1. Ba2Pd2Zn15 in R-3m: DFT-r2SCAN optical absorption per unit volume of a small spherical particle in water between 400 and 700 nm 15 μm²/μm³, optical absorption per unit volume of a small spherical particle in water between 700 and 1350 nm 3.3 μm²/μm³
2. Ca₂AgZn₄Ge₃ in P4̄m2: DFT-r2SCAN optical absorption per unit volume of a small spherical particle in water between 400 and 700 nm 11 μm²/μm³, optical absorption per unit volume of a small spherical particle in water between 700 and 1350 nm 7.6 μm²/μm³
3. TiIr₃Al₂ in P4/mmm: DFT-r2SCAN optical absorption per unit volume of a small spherical particle in water between 400 and 700 nm 12 μm²/μm³, optical absorption per unit volume of a small spherical particle in water between 700 and 1350 nm 6.7 μm²/μm³
4. Ni10ZnP3 in P-3m1: DFT-r2SCAN optical absorption per unit volume of a small spherical particle in water between 400 and 700 nm 19 μm²/μm³, optical absorption per unit volume of a small spherical particle in water between 700 and 1350 nm 4.5 μm²/μm³
5. Ca₄Cu₂Ag₅ in P2/m: DFT-r2SCAN optical absorption per unit volume of a small spherical particle in water between 400 and 700 nm 32 μm²/μm³, optical absorption per unit volume of a small spherical particle in water between 700 and 1350 nm 6.5 μm²/μm³
6. Na2Tl7 in P-31m: DFT-r2SCAN optical absorption per unit volume of a small spherical particle in water between 400 and 700 nm 13 μm²/μm³, optical absorption per unit volume of a small spherical particle in water between 700 and 1350 nm 2.4 μm²/μm³
7. K2FeIrO6 in Fm-3m: r2SCAN+U optical absorption per unit volume of a small spherical particle in water between 400 and 700 nm 24 μm²/μm³, optical absorption per unit volume of a small spherical particle in water between 700 and 1350 nm 9.2 μm²/μm³
8. TaIr₃ in P6₃/mmc: DFT-r2SCAN optical absorption per unit volume of a small spherical particle in water between 400 and 700 nm 6.1 μm²/μm³, optical absorption per unit volume of a small spherical particle in water between 700 and 1350 nm 4.4 μm²/μm³